Computed values

Within r2SCAN+rVV10, a Nb adatom on Rh(100) (remark: the program warned about an electronic state) is found to have a minimum adatom–Rh distance at the TS of the lowest-barrier hop of 2.20 Å, an adatom height at the transition state of the easiest hop, relative to the clean surface's outermost atom of 1.69 Å, a q_Bader at the saddle point of the easiest hop of 1.05 e and an absolute Hirshfeld spin moment of the adatom at the saddle point of the easiest hop of 0.00 Bohr magnetons.